Calculated properties

Formula & Symmetry & Case & Method & Remark & Result \\
\hline
MnPt$_3$Cu (001) surface & Cmcm, #63 & 7.7 Å thin film & HSE06 hybrid DFT & not the ground state & calculated band gap 0.0 eV \\
Ga$_5$AlP$_4$As$_2$ (010) surface & Cm, #8 & 5.8 Å thin film & DFT-LDA & - & calculated band gap 0.4 eV \\
Y$_5$ScAl$_4$ & P4/mmm, #123 & - & PET-MAD-S 1.6 (machine-learned potential) & - & bulk modulus 56 GPa \\
ordered Sn$_{0.375}$Ge$_{0.375}$Si$_{0.25}$ & Pm, #6 & Al incorporated on the Sn sublattice (next to 3 Ge and 1 Sn), site fraction 1/12 & DFT-LDA & - & density of states within about 0.4 eV of the Fermi level 0.145 states/eV per atom \\
Pt$_3$S$_2$Se$_2$Te$_2$ & Cm, #8 & neutral Te vacancy (site 2 of 2), supercell of 36 atoms & r2SCAN+rVV10 & - & density of states within about 0.4 eV of the Fermi level 0.279 states/eV per atom \\
Ta$_5$Cr (100) surface & C2/m, #12 & 9.7 Å thin film & r2SCAN meta-GGA & - & calculated band gap 0.0 eV \\
Ti$_6$CoRu$_7$Al$_2$ & C2, #5 & - & PET-OMat-S (machine-learned potential) & - & bulk modulus 198 GPa \\
thoreaulite (Ta$_2$SnO$_6$) & - & Pb incorporated on the Sn sublattice, site fraction 1/4 & WC & doubtful: it includes the strain energy of another functional's geometry & substitution energy 0.0 eV \\
BeGeN2 & - & (110) film, about 7 Å thick (on the ordered crystal's own axes), with Ca for the outermost Be & HISS+SOC & - & ionization energy 3.7 eV \\
fergusonite yttrium orthoniobate & C2/c, #15 & Si incorporated on the Nb sublattice, site fraction 1/4 & DFT (PBEsol) & - & net spin moment of the cell 1 μB; largest spin moment on one atom 0.126 μB \\
TlIn$_4$I$_5$ (100) surface & Immm, #71 & 7.2 Å thin film & DFT (PBEsol) & - & electron affinity 3.6 eV \\
Mg$_2$Zn$_6$S$_7$Se & Cm, #8 & neutral Mg vacancy (site 1 of 2), supercell of 32 atoms & r2SCAN meta-GGA & - & mean outward shift of the defect site's first shell of neighbours -0.005 Å; largest shift of a host atom 0.165 Å \\
Cu$_2$HgSiSSe$_3$ & Cm, #8 & - & MS-PBEl & - & electron effective mass 0.08 electron masses \\
Sc$_4$In$_2$O (001) surface & I4/mmm, #139 & 7.5 Å thin film & WC & - & work function 3.6 eV \\
WAl5 & C2/c & - & HSE06 hybrid DFT & - & density of states within about 0.4 eV of the Fermi level 0.221 states/eV per atom \\
Ba$_5$InAl$_5$ & P$\bar{6}$m2, #187 & Ga incorporated on the Al sublattice (4-fold site), site fraction 1/15 & r2SCAN meta-GGA & doubtful: the cells may differ in a second way, such as a distortion that only some of them made, so their differences needn't come from the stated change & substitution energy -0.5 eV \\
Na$_{15}$PbLi$_{16}$S$_{16}$ & I4mm, #107 & - & HSE06 hybrid DFT & - & lattice constant a 11.34 Å; lattice constant c 13.27 Å \\
alpha-manganese(II) molybdate & - & - & DFT (PBEsol) & not the ground state & largest spin moment on one atom 4.080 μB \\
orthorhombic Pd$_2$Sn & - & Al incorporated on the Sn sublattice, site fraction 1/8 & HSE06 hybrid DFT & - & density of states within about 0.4 eV of the Fermi level 0.254 states/eV per atom \\
CaPtGe & P21/c & (001) surface, 13.9 Å film & optB86b-vdW & - & work function 4.0 eV \\
Sn$_3$SeTe$_2$ (11$\bar{2}$0) surface & P$\bar{3}$m1, #164 & 4.4 Å thin film & DFT (PBEsol) & - & electron affinity 3.7 eV \\
Sr2Zn2GeSn & P-6m2 & (11-20) surface, 8.9 Å film & r2SCAN+rVV10 & - & electron affinity 3.2 eV \\
LaRu2Ga2 & I4/mmm & Pd substituting for Ru, 1 in 10 & r2SCAN+D3(BJ)-ATM & - & substitution energy -1.5 eV \\
Zr$_2$ZnO & Cmcm, #63 & - & optB88-vdW & - & calculated band gap 0.0 eV \\